First-principles data

Calculations on the recoil ejection of HfCl from the surface of initially clean m-HfO2(-111) carrying 3.1 added HCl per nm² (25.35 eV recoil of HfCl as a whole along the outward surface normal, 5 Hf-O bonds to the surface, Hf 2.47 Å below the highest atom, 1.31 nm² cell, 0 K, single trajectory, departing fragment = kicked atoms plus any ligands still attached, minus any atoms that broke away) with r2SCAN molecular dynamics yield a restoring force on the departing fragment at 11.8 fs of 4.90 eV/Å, a restoring force on the departing fragment at 22.3 fs of 6.37 eV/Å, a restoring force on the departing fragment at 34.3 fs of 7.14 eV/Å, a restoring force on the departing fragment at 47.8 fs of 7.39 eV/Å, a restoring force on the departing fragment at 62.8 fs of 6.65 eV/Å and a restoring force on the departing fragment at 80.8 fs of 2.11 eV/Å.